Computed values

Br<sub>2</sub>CdClCs (space group P4/mmm) by PET-OMAD-S (machine-learned potential) (remark: doubtful: the cell and its end members may not have kept one structure) => energy of mixing from CsCdCl3 and CsCdBr3 in the Pm-3m structure 4.144 meV/atom
BrCdCl<sub>2</sub>Cs (space group P4/mmm) by PET-OMAD-S (machine-learned potential) (remark: doubtful: the cell and its end members may not have kept one structure) => energy of mixing from CsCdCl3 and CsCdBr3 in the Pm-3m structure 5.361 meV/atom